Calculated properties

When an O atom (bonded to 2 In and 1 Ga; 2.67 Å from the defect) at an O vacancy (charge +2; the missing O was bonded to 4 In; nearest metals In at 2.2 Å, In at 2.4 Å, In at 2.6 Å, Ga at 2.7 Å and In at 2.8 Å) in amorphous In-Ga-Zn oxide (In:Ga:Zn = 2:3:1) is calculated with DFT-r2SCAN (remark: not checked against measurements; a learned potential made the glass; without the cell's charged background, about 0.2 eV higher per unit of positive charge; with the core hole its sign may differ), the initial-state O 1s core-level shift (CLS) from the mean O binding energy in the defect-free film is 0.04 eV and the initial-state O 1s core-level shift (CLS) from the same atom's binding energy in the pristine structure is 0.32 eV.
We ran LAK on r²SCAN geometries on a Zn atom (neighbours O at 2.03, 2.09, 2.10 and 2.15 Å; H at 1.76 Å; nearest metal Zn at 2.79 Å; 1.76 Å from the defect) at interstitial H (charge -1; as H on metal; nearest metals Zn at 1.8 Å, In at 2.0 Å, In at 3.3 Å, In at 3.3 Å and In at 3.4 Å) in amorphous In-Zn oxide (In:Zn = 5:1) (remark: such values missed their lab check; a learned potential made the glass; usually not the lowest form at this charge) and found that its zinc-67 quadrupolar coupling C_Q is 12.4 MHz and its electric field gradient asymmetry parameter is 0.09.
We ran DFT-r2SCAN on CrSi2(0001) in #180 (C40-structured slab, 18.9 Å thick, geometry optimized in a 1×1 cell, split between planes separated by 2.10 Å, both faces ending in chromium and silicon, chromium atom 2.18 Å inward from the outermost atom) and found that its out-of-plane displacement Δz from the bulk site (positive outward) is 0.00 Å, its lateral displacement relative to the bulk-terminated position is 0.00 Å, its Bader charge is 0.38 e, its shortest Cr-Si interatomic distance is 2.453 Å and its on-site magnetic moment m is 0.02 Bohr magnetons.
When the reaction N-W(NtBu)2(NMe2)* + N2H4 → N-W(NtBu)2(NHNH2)* + HNMe2 (co-reactant's ligand exchange; following N-H* + W(NtBu)2(NMe2)2 → N-W(NtBu)2(NMe2)* + HNMe2; the grafted W is bonded to one NH of the surface) on β-Si3N4(0001) surface with 6.0 NH2/nm² and 6.0 NH/nm² (periodic cell with a 1.50 nm² cross section) is calculated with RPBE//r²SCAN+rVV10 (remark: r2SCAN+rVV10 missed its lab check on barriers), the reaction barrier with respect to the adsorbed initial state is 1.55 eV, the saddle-point energy relative to the reactant asymptote is 1.57 eV and the backward activation energy from the adsorbed product complex is 0.79 eV.
We ran HSE06 on r²SCAN geometries on a Zn atom (bonded to 4 O; 3.49 Å from the defect) at an O vacancy holding one H (charge -1; as H on metal; the missing O was bonded to 1 In and 2 Ga; nearest metals Ga at 1.9 Å, Ga at 2.0 Å, In at 2.3 Å, In at 3.0 Å and Zn at 3.5 Å) in amorphous In-Ga-Zn oxide (In:Ga:Zn = 2:1:1) (remark: such values missed their lab check; a learned potential made the glass; it may ionize in a larger cell; metals trap two of the electrons, and in HSE06 such forms are almost never as stable as charge +1) and found that its zinc-67 quadrupolar coupling C_Q is 36.1 MHz.
When Co substituting for Al at the coincidence interface of Al3Sc(111) with N-terminated WC-type TaN(0001) (1 solute per 0.87 nm², 1:4 surface unit cell match, twist angle 0°, TaN strain -1.6% and -1.6%) is calculated with DFT-r2SCAN (remark: not checked against measurements; an idealized interface, with no sites tried inside the TaN), the segregation energy at the most stable site, relative to a substitutional site in bulk Al3Sc (negative = favorable segregation) is -0.07 eV.
We ran r²SCAN on HSE06 geometries on Sn on Hf's site next to interstitial Cu in monoclinic HfO2 in P21/c (charge +2, spin 1/2, about C1 symmetry, nucleus: O with 1 Cu at 1.93 Å, 2 Hf at 2.14 to 2.22 Å and 1 Sn at 2.15 Å, 1.93 Å from the atom with the most spin) (remark: in a test radical the isotropic part was over 25% off the all-electron value) and found that its ¹⁷O isotropic hyperfine coupling constant is -43.3 MHz and its anisotropic part b of the ¹⁷O hyperfine interaction (A∥ = a_iso + 2b) is -17.5 MHz.
We ran HISS on a Si dangling bond (backed by three Si, a centre of the Pb family) with added SH near the interface of Si4O5N2 on Si(001) (0.9 Å into the Si from interface 1) (remark: one site in one model; shallow levels aren't counted; a lower structure may be missing) and found that its most stable charge state over the full Si bandgap is 0.00 e.
When the reaction Si2Cl6* → 2 SiCl3* on Si-terminated NiSi2(111) precovered with 5.2 CO per nm² (1.15 nm² cell) is calculated with optB88-vdW//rev-vdW-DF2 (remark: the same calculation in rev-vdW-DF2 missed its lab check on clean surfaces' barriers; only an estimate, as no saddle converged), the activation energy from the adsorbed reactant is 1.15 eV and the transition-state energy relative to the gas-phase reactant is 0.30 eV.
We ran DFT-r2SCAN on the recoil ejection of InBr from the surface of initially bare amorphous InGaZnO4 surface with O replaced by 2 Br (3.4 per nm²) (InBr kicked collectively along the outward normal, 3 In–O + 2 In–Br bonds to the surface, In depth 1.86 Å below the top atom, cell area 1.16 nm², 0 K) (remark: a learned potential made the glass) and found that its mean partial charge from Bader analysis on the oxygen attached to it before momentum transfer is -1.27 e.
When gaseous AlCl2(iPr-amd) (name: dichloro(N,N'-diisopropylacetamidinato)aluminium) is calculated with ωB97X-D3(BJ), the distance from the aluminum centre to a ligand chlorine atom is 2.110 Å, the distance from the aluminum centre to a ligand nitrogen atom is 1.895 Å, the angle Cl-Al-Cl is 115 °, the Cl-Al-N bond angle (min.) is 115 °, the largest angle subtended at Al by Cl and N is 117 ° and the angle N-Al-N is 70 °.
When the step along [011] on the (100) surface of Pt in Fm-3m (unreconstructed, one layer high, from the vicinal (3 -1 1) surface with terraces 4.2 Å wide, for the Pt atom with 7 neighbours within 3.32 Å) is calculated with DFT-PBEsol, the outward displacement from the bulk position normal to the vicinal surface is -0.17 Å, the mean bond strain with respect to the bulk crystal is -2.5 % and the occupied d-band center relative to the Fermi level is -2.66 eV.
We ran r²SCAN+rVV10 on a C atom (in C7H20NSi, which has no bond to the surface; bonded to 3 H and C; 2.3 Å above the adsorbate-free surface's top heavy atom) of reacted SiMe3(NEt2) (turned into C7H20NSi (with H from the slab, with no bond to the surface)) on TiO2(001) (anatase, hydroxylated, terminal OH at 4.7 nm⁻²) (0.78 nm⁻² coverage) (remark: the real surface's full reconstruction is left out; other products may be lower) and found that its bond length d(C-H) is 1.09 Å and its C–C bond length is 1.51 Å.
When one H2O molecule in GeS2 in non-crystalline form (lowest-energy site in one cell, centered 2.41 Å from the nearest atom of the pristine glass, shortest contact H–S 2.14 Å) is calculated with PBE0-D3(BJ) on r²SCAN+rVV10 geometries (remark: not checked against measurements; a learned potential made the glass; bonds of the glass change), the gas insertion energy E_ins (w.r.t. the free gas, negative for binding) is -0.62 eV.
When SiC in #216 (tensile axis ∥ [210], all other σ_ij = 0) is calculated with RPBE, the Cauchy stress at 30% tensile strain is 54.6 GPa, the Cauchy stress at 32.5% tensile strain is 53.8 GPa and the Cauchy stress at 35% tensile strain is 52.5 GPa.
We ran r²SCAN+rVV10 on cobalt cluster (3 atoms) on SiO2 (α-cristobalite, (101) surface, 4.9 NH2 per nm²) (most stable structure located, not reacted with the substrate) (remark: this method missed its lab check; may include a change of the surface itself; rests on an intact structure that is metastable against reacting with the surface; the surface is metastable, as it has a lower form; the flat form isn't level) and found that its detachment energy of one atom to an isolated adatom is 1.08 eV.
When Ti diffusion by exchange with a vacancy in RuSi in #221 (Si sublattice, paired with V_Si, rich limits at the elemental references or the onset of spontaneous vacancy formation, other compounds not considered) is calculated with RPBE on r²SCAN geometries (remark: the same calculation in r2SCAN missed its lab check; diffusion in real samples may be far faster), the E_a for diffusion, equilibrium c_v, Ru-rich is 3.45 eV and the E_a for diffusion, equilibrium c_v, Si-rich is 3.92 eV.
We ran DFT-r2SCAN on In2O3:Ce (Ia-3, [Ce] = 9.5×10²⁰ cm⁻³, 3.12% of In sites) (charge-neutral periodic doping, site bonded to 6 oxygen atoms, cell fixed to the undoped r2SCAN lattice, dopant site symmetry 2, no spin-orbit interaction) (remark: not checked against measurements; another form is close in energy, and other methods may prefer it; dopant states pin the Fermi level, so the carrier count is an estimate) and found that its mean energy of the minority-spin Ce f level in the conduction band (above the valence band edge) is 3.90 eV, its bottom of the minority-spin Ce f level in the conduction band (above the valence band edge) is 3.64 eV, its top of the minority-spin Ce f level in the conduction band (above the valence band edge) is 4.22 eV, its filling of the minority-spin Ce f level in the conduction band is 0.0 % and its share on Ce of the minority-spin Ce f level in the conduction band is 86 %.
We ran PBEsol ΔSCF on r²SCAN+rVV10 geometries on a C atom (bonded to H and 2 C, and to Ir of the surface; one of 3 alike) of intact adsorbed CpH on Ir(111)-(2×2) with 0.25 ML of O in fcc sites (0.98 nm⁻² coverage) (remark: not checked against measurements; a bond of the surface opens) and found that its core-level C 1s binding-energy shift (relative to C bonded to H and 2 C in gaseous CpH, a mean over 3 such atoms, after adding the adsorbate-free surface's work function) is -0.66 eV.
We ran r²SCAN+rVV10 on the band of the Al-O stretch of OH bonded to two Al (mixed with the bend of OH bonded to two Al; 3 modes per cell) at the reacting site after the step O-H* + MoCl5 → O-MoCl4* + HCl on hydroxylated alpha-Al2O3 (0001) carrying 15.3 × 10¹⁴ bridging OH/cm² (lateral cell size 1.4 nm²) (remark: the product may have lower forms; less sure, as it couples to atoms that were held) and found that its share of the assigned vibration in the band is 57 %.
We ran RPBE on in-plane diffusion of Sn in the Σ3 (111)/[1-10] symmetric tilt GB of BCC Mo (remark: the same calculation in r2SCAN missed its lab check) and found that its substitutional tin energy relative to the most stable tin state there is 0.00 eV, its relative energy of the substitutional Sn–vacancy pair on Mo sites, referenced to the most stable Sn state there is 0.90 eV and its relative stability of the Sn interstitial/interstitialcy (energy above the lowest-energy Sn state there) is 1.04 eV.
When ruthenium substituted for molybdenum at the (114)[1-10] symmetrical tilt grain boundary in C11b-structured MoSi2 (solute swapped for a Mo atom 2.6 Å from the plane of the boundary, one per 0.81 nm² of boundary area) is calculated with DFT-r2SCAN (remark: not checked against measurements), the solute binding energy relative to a substitutional site in bulk MoSi2, negative if bound is -0.54 eV.
When Si on Hf's site next to Si on Hf's site in HfZrO4 in Pc (polar orthorhombic phase, Hf and Zr in alternate (001) planes, charge -1, spin 1/2, about C1 symmetry, nucleus: Si with 4 O at 1.66 to 1.70 Å, part of the defect, 3.55 Å from the atom with the most spin) is calculated with r²SCAN on HSE06 geometries (remark: this charge is never the stable one; the isotropic part lacks core polarization), the isotropic hyperfine interaction with the ²⁹Si nucleus is 0.50 MHz and the silicon-29 dipolar hyperfine coupling constant (A∥ − A_iso)/2 is -0.27 MHz.
We ran rev-vdW-DF2//r²SCAN+rVV10 on BCl3 adsorbed on Si(100)-(2×1), with one Br on each dimer atom (coverage 0.85 per nm², intact) (remark: not checked against measurements) and found that its adsorption energy (negative if bound) is -0.25 eV.
When Pd in an interstitial position in InN is calculated with DFT-HSE06 (remark: a lower state may be missing; a charge may not be stable; a further charge may be stable; this method missed its lab check), the highest stable charge state is 2 e.
When the transition state of the gas-phase protolysis Ir(acac)3 + HI → Ir(acac)2I + Hacac (singlet path; Hacac: acetylacetone (enol), acac: acetylacetonate) is calculated with ωB97X-D3(BJ), the bond-breaking Ir···O distance is 2.08 Å, the bond order (Mayer) of the Ir–O bond undergoing cleavage is 0.55, the bond-breaking H···I distance is 2.20 Å, the bond order (Mayer) of the H–I bond undergoing cleavage is 0.26, the Ir-I distance (forming bond) is 3.47 Å and the forming-bond Ir-I Mayer BO is 0.29.
We ran DFT-PBEsol on polar orthorhombic (Pca21) Hf0.5Zr0.5O2 with Al on 6.25% of the cation sites and W on 3.12% of the cation sites (stress-free, one Zr15Hf14Al2WO64 SQS, homogeneous ferroelectric reversal along the tetragonal-mediated path) (remark: the same calculation in r2SCAN+rVV10 missed its lab check; the tetragonal structure is distorted; real films switch at far lower fields) and found that its intrinsic coercive field from max. dE/dP along the path, forward switching is 7.3 MV/cm and its intrinsic E_c from the steepest slope of the path (backward) is 9.6 MV/cm.
We ran LDA on PBEsol geometries on structurally amorphous Ru48W12N40 (prepared by the melt-quenching technique) (remark: a learned potential made the glass) and found that its g(E_F) is 0.61 states/(eV atom).
We ran r²SCAN with HSE06 band edges on Mg-site Co in MgZnO2 in #26 (atomically ordered alloy, growth limit most favourable to defect formation, cobalt and magnesium chemical potentials of 0 and -3.52 eV, respectively, measured from the elements) (remark: the host itself is unstable; the chemical potentials are unsure; not checked against measurements) and found that its E_form at the VBM (q = +2) is -2.56 eV, its E_form at the VBM (q = +1) is -1.98 eV, its E_form at the VBM (q = 0) is -0.02 eV and its E_form (E_F at midgap) is -0.05 eV.
We ran DFT-r2SCAN on a Zn atom (bonded to 4 O and 1 H; to 4 O without the defect; 1.84 Å from the defect) at an O vacancy with one H 3.7 Å away (charge -1; as H on metal; the missing O was bonded to 1 Ga and 3 Zn; the metals nearest to the vacant site are Ga at 1.3 Å, Ga at 1.7 Å, Zn at 2.3 Å, Zn at 3.3 Å and Zn at 3.4 Å) in amorphous oxide with a metal composition of In:Ga:Zn = 1:3:6 (remark: not checked against measurements; a learned potential made the glass; metals trap two of the electrons, and in HSE06 such forms are almost never as stable as charge +1; without the cell's charged background, about 0.2 eV higher per unit of positive charge; with the core hole its sign may differ) and found that its initial-state Zn 1s core-level shift (CLS) from the mean Zn binding energy in the defect-free film is 0.18 eV and its initial-state Zn 1s core-level shift (CLS) from the same atom's binding energy in the pristine structure is 0.14 eV.
When the reaction SiH3CH3* → CH3* + SiH3* on Si-terminated PtSi(011) (axes b < a < c) precovered with 6.3 Cl per nm² (simulation cell of 1.58 nm² in the surface plane) is calculated with optB88-vdW//rev-vdW-DF2 (remark: the same calculation in rev-vdW-DF2 missed its lab check on clean surfaces' barriers; the surface itself rearranges; only an estimate, as no saddle converged), the activation energy from the adsorbed reactant is 2.21 eV and the E_a of the reverse step, with the products adsorbed apart as the reference is 1.86 eV.
We ran r²SCAN on HSE06 geometries on the H–H complex (H_i–H_i) in hexagonal GeO2 (charge +1, spin 1/2, about C1 symmetry, nucleus: O with 2 Ge at 1.75 to 1.79 Å, 1.79 Å from the atom with the most spin) (remark: this charge is never the stable one) and found that its C_Q(¹⁷O) is 6.24 MHz and its Voronoi spin population of the atom is 0.187 electrons.